DFT results

Compound  Symmetry  Case  Functional  Result
V8O  P42/mnm, no. 136  -  PBEsol+DMFT at 600 K with a fixed double counting, paramagnetic  paramagnet's gap by DMFT 0.0 eV; mass enhancement by DMFT 1.3; electronic heat capacity coefficient γ by DMFT, per formula unit 21.7 mJ/(mol K²); largest instantaneous local moment along one axis by DMFT 1.91 μB; paramagnet's largest lasting local moment along one axis by DMFT 0.2 μB
BiNi9  I4/mmm, no. 139  double counting: fixed, kelvin: 600  PBEsol+DMFT at 600 K with a fixed double counting, paramagnetic  paramagnet's gap by DMFT 0.0 eV; mass enhancement by DMFT 2.2; electronic heat capacity coefficient γ by DMFT, per formula unit 163.8 mJ/(mol K²); paramagnet's largest lasting local moment along one axis by DMFT 0.3 μB; largest instantaneous local moment along one axis by DMFT 1.04 μB